r2SCAN+rVV10 with HSE06 band edges gives a missing P atom (v_P) in BaP4Te2 (Pnma, no. 62) (site 4c at 0.38 0.25 0.12) (remark: further charges may be stable) a transition level above valence band (+1/-1) of 1.02 eV and a transition level below conduction band (+1/-1) of 0.68 eV.

DD-RSH-CAM gives a F-for-O substitution (F_O) in V2O11Se2 (C2/c, no. 15) (site 8f at 0.15 0.12 0.91) a transition level above valence band (+1/0) of 1.58 eV and a transition level below conduction band (+1/0) of 3.87 eV.

HSE gives interstitial Hf (Hf_i) in ordered Hf0.875Zr0.125O2 (P1, no. 1) a transition level above valence band (+4/+3) of 3.99 eV, a transition level below conduction band (+4/+3) of 1.92 eV, a transition level above valence band (+1/0) of 4.42 eV and a transition level below conduction band (+1/0) of 1.49 eV.

HSE gives a missing Ge atom (v_Ge) in GeSe2 (Fdd2, no. 43) (remark: further charges may be stable; From another starting structure this defect rearranged the whole cell, so a lower form exists, its energies are upper limits, and its levels may be wrong) a transition level above valence band (+2/0) of 0.50 eV, a transition level below conduction band (+2/0) of 1.99 eV, a transition level above valence band (0/-2) of 2.18 eV and a transition level below conduction band (0/-2) of 0.30 eV.

r2SCAN with HSE06 band edges predicts that interstitial O (O_i) in Ca2B6O11 (P21/c, no. 14) (remark: further charges may be stable) has a transition level above valence band (0/-1) of 2.48 eV, a transition level below conduction band (0/-1) of 5.04 eV, a transition level above valence band (-1/-2) of 3.59 eV and a transition level below conduction band (-1/-2) of 3.93 eV.

HSE predicts that H in an interstitial position (H_i) in HfS2 (Fd-3m, no. 227) has a transition level above valence band (+1/0) of 1.43 eV and a transition level below conduction band (+1/0) of 0.00 eV.

HSE gives Cl on S's site next to a vacancy of S in zinc-blende ZnS (F-43m) (remark: the host may rearrange around Cl_S–v_S(0)) a transition level above valence band (+1/0) of 2.57 eV and a transition level below conduction band (+1/0) of 0.81 eV.

DD-RSH-CAM gives interstitial O (O_i) in MgP2O6 (C2/c, no. 15) a transition level above valence band (+2/+1) of 1.14 eV, a transition level below conduction band (+2/+1) of 9.55 eV, a transition level above valence band (+1/0) of 3.54 eV, a transition level below conduction band (+1/0) of 7.15 eV, a transition level above valence band (0/-2) of 5.15 eV and a transition level below conduction band (0/-2) of 5.54 eV.